| formula | space group | theory | remark | formation energy referenced to the Fd$\bar{3}$m phases of TiS$_{2}$ and ZrS$_{2}$ [meV/atom] |
|---|---|---|---|---|
| Zr$_{3}$TiS$_{8}$ | R$\bar{3}$m | DFT (LDA) | doubtful: the cell and its end members may not have kept one structure | 10.82 |
| ZrTi3S8 | R-3m | WC | doubtful: it includes the strain energy of another functional's geometry | 7.446 |